formula; space group; method; mean imaginary part of the interband dielectric function from 800 to 2500 nm
AlFe2Zr2; #65; r2SCAN meta-GGA; 34
Au3LaPt2; #44; r2SCAN meta-GGA; 31
C4La2Ru; #72; r2SCAN meta-GGA; 18
PoSZr; #156; r²SCAN+rVV10; 18
Zr4NiRu; I422; r2SCAN meta-GGA; 53
HfRhSi; #62; r2SCAN meta-GGA; 22
niobium tin carbide; #12; r2SCAN meta-GGA; 34
YRu4P3; P4/mmm; r2SCAN meta-GGA; 32
Sc2FeCuC; P4/mmm; r2SCAN meta-GGA; 25
AlIr4MgSc2; #123; r2SCAN meta-GGA; 18
BHf6Sb2; #189; r2SCAN meta-GGA; 30
Mg3Ag; P63/mmc; r2SCAN meta-GGA; 34